First-principles data

| Crystal | System | Method | Remark | Mo Bader charge (ground state) [e] | Q_Bader of Mo (final state, incl. core-hole charge) [e] |
|---|---|---|---|---|---|
| clean Mo(110) | surface Mo atom (bonded to 10 Mo, and to 2 C and W of the adsorbate; 0.1 Å above the adsorbate-free surface's top heavy atom) beside intact adsorbed W(CO)6, coverage = 0.89/nm2 | r²SCAN on r²SCAN+rVV10 geometries | partly dissociated, with a bond stretched by over 18% | 0.47 | -0.01 |